First-principles data

When the (1 1 0) surface plane of ScNi$_2$Zn intermetallic [P4/mmm, no. 123] (6.6 Å thick film) is calculated with HSE06 (remark: doubtful), the density of states within about 0.2 eV of the Fermi energy is 0.325 states/eV per atom.
We ran WC on CaAuGa intermetallic [Imm2, no. 44] and found that its theoretical band gap is 0.00 eV.
We ran HISS+SOC on Cs2TlCl5 [I4mm] and found that its theoretical band gap is 4.10 eV.
We ran PBEsol on the (10$\bar{1}$0) surface plane of Sc$_4$RhAu$_2$Ag intermetallic [R$\bar{3}$m, no. 166] (6.8 Å thick film) and found that its surface energy per unit area is 1.45 J m-2.
When a neutral Ti vacancy (V_{Ti}) (site 1 of 2) in Ti3NTe [Cmcm] (30-atom supercell) is calculated with optPBE-vdW, the density of states within about 0.4 eV of the Fermi energy is 0.736 states/eV per atom.
When the (010) surface of Cs2Tl3Cl5 [C2/m] (9.1 Å film) is calculated with HSE06, the theoretical minimum direct band gap is 4.546 eV.
When the (10$\bar{1}$0) surface plane of MgSc$_2$Hf intermetallic [R$\bar{3}$m, no. 166] (5.5 Å thick film) is calculated with HSE06, the E$_{vac}$ − E$_F$ is 3.47 eV.
When a nickel-on-iridium substitution in sodium lead iridium hydride NaPbIrH$_6$ [F$\bar{4}$3m, no. 216] (1 in every 4 substituted) is calculated with PBEsol (remark: doubtful), the total spin magnetic moment of the cell is 0.407 Bohr magnetons and the largest on-site spin moment is 0.133 Bohr magnetons.
We ran PBEsol on H substituting for O (6-fold site) in tetragonal SrHfO3 [I4/mcm] (1 in 18) and found that its substitutional energy is 6.20 eV.
When As substituting for P (site 2 of 2) in Sr8AuP5 [I-4] (1 in 10) is calculated with MACE-MPA-0 (machine-learned potential), the substitutional energy is -0.14 eV.
When a sodium-on-zirconium substitution in ZrMnGa$_5$ intermetallic [P4/mmm, no. 123] (1 in every 4 substituted) is calculated with PBEsol, the unit-cell parameter a is 4.115 Å, the cell length c is 6.691 Å, the ⟨d$_{NN}$⟩ (dopant site, 12-fold coordination) is 2.889 Å and the atomic volume change ΔΩ/Ω$_0$ is 1.388 %.
When the (10$\bar{1}$1) surface plane of Ba$_2$Sr$_7$ intermetallic [P$\bar{3}$m1, no. 164] (10.5 Å thick film) is calculated with r2SCAN, the mean nearest-neighbour distance is 4.105 Å, the extent of the slab's atomic coordinates along the surface normal is 10.07 Å and the minimum interatomic distance is 3.985 Å.
When the (11$\bar{2}$0) surface plane of IrPd$_5$ intermetallic [P$\bar{6}$m2, no. 187] (6.8 Å thick film) is calculated with PBEsol, the E$_{vac}$ − E$_F$ is 4.88 eV.
We ran PBEsol on a nickel-on-titanium substitution in tetragonal O$_3$SrTi [I4/mcm, no. 140] (1 in every 8 substituted) and found that its substitutional energy is 8.10 eV.
When benitoite-type BaO$_9$Si$_4$ is calculated with r2SCAN, the formation energy per atom is -3.10 eV per atom.
When HgNO3I [Pnma] is calculated with HSEsol, the theoretical minimum direct band gap is 3.497 eV.
When a niobium-on-molybdenum substitution in D019 Ir$_3$Mo (25% Nb-doped) is calculated with WC, the density of states within about 0.4 eV of the Fermi energy is 0.569 states/eV per atom.
Experimentally, CCaO3 (R-3c) has a surface energy of 0.23 J/m² (experimental). We ran PBEsol on the (0 0 1) surface plane of CCaO$_3$-IIIb (12.4 Å thick film) and found that its surface energy per unit area is 0.42 J m-2.
We ran LDA on HfAu$_2$Zn intermetallic [Fm$\bar{3}$m, no. 225] and found that its density of states within about 0.2 eV of the Fermi energy is 0.385 states/eV per atom and its average Fermi velocity is 7.414 10⁵ m/s.
We ran AM05 on a tellurium-on-selenium substitution (6-fold site) in scandium zirconium selenide Sc$_6$ZrSe$_8$ [I4/mmm, no. 139] (1 in every 16 substituted) (remark: doubtful: it includes the strain energy of another functional's geometry) and found that its substitutional energy is 1.36 eV.
We ran HSE12s on a neutral native yttrium interstitial in yttrium indium nitride Y$_3$InN$_2$ [P6$_3$/mmc, no. 194] (36-atom supercell) and found that its density of states within about 0.4 eV of the Fermi energy is 0.246 states/eV per atom.
We ran r2SCAN on Fe2Ru4MgGa [P4/mmm] and found that its magnetic moment per atom is 0.71 μB/atom.
When the barium strontium sulfide BaSrS$_{12}$ [C2, no. 5] is calculated with MACE-MPA-0 (machine-learned potential), the formation energy per atom is -0.50 eV per atom.
We ran PBEsol on BGaInP$_3$ [Cm, no. 8] and found that its bulk modulus K is 94 GPa.
Experiment gives NpSb (Fm-3m) a = 6.248 Å (rocksalt, arc-melted). When rock-salt NpSb is calculated with PBEsol, the unit-cell parameter a is 6.121 Å, the mass density is 10.39 g/cm3, the mean nearest-neighbour distance is 3.060 Å and the average distance d$_{avg}$ from Np to the 6 nearest atoms is 3.060 Å.
When the (1 0 0) surface plane of strontium nickel phosphide SrNi$_2$P$_2$ [I4/mmm, no. 139] (15.6 Å thick film) is calculated with LDA, the E$_{vac}$ − E$_F$ is 4.23 eV.
We ran r2SCAN on Sr8Cu7Pd [Pmm2] (middle pair) (remark: doubtful) and found that its pair interaction energy (negative = attractive) is 0.096 eV.
We ran r2SCAN on Co$_5$Ni$_3$ intermetallic [Cmmm, no. 65] and found that its density of states within about 0.4 eV of the Fermi energy is 0.882 states/eV per atom, its spin polarisation in the vicinity of the Fermi level is -70.06 % and its largest on-site spin moment is 1.982 Bohr magnetons.
When the (10$\bar{1}$0) surface plane of thallium zirconium fluoride Tl$_2$ZrF$_6$ [P$\bar{3}$m1, no. 164] (21.0 Å thick film) is calculated with HSE06, the surface energy per unit area is 0.10 J m-2.
When a neutral Ni-on-Hf antisite in HfTiNi2Ge4 [P4mm] (32-atom cell, from the pure elements) is calculated with r2SCAN, the formation energy E$_f$ is 2.70 eV.
When a neutral tantalum-on-tellurium antisite defect (site 3 of 4) in Se$_2$Ta$_2$Te$_4$W [P3m1, no. 156] (36-atom supercell) is calculated with r2SCAN+rVV10, the max. displacement of host atoms is 0.213 Å.
We ran PBEsol on the calcium molybdenum silver oxide Ca$_2$MoAgO$_6$ [C2/m, no. 12] and found that its formation energy per atom is -2.12 eV per atom.